r2SCAN predicts that the a-HfO₂–Ag interface (remark: a learned potential made the glass) has a work function Φ of the detached electrode of 4.01 eV and a work per unit area to separate the interface without relaxation of 0.515 J/m². r²SCAN+rVV10 with HSE06 band edges predicts that Fm-3m Na2O(111) on Pnma SrGd2O4(001) (remark: 4f levels left out) has a valence band step from SrGd₂O₄ to Na₂O of 0.334 eV and a conduction band step from SrGd₂O₄ to Na₂O of -1.16 eV.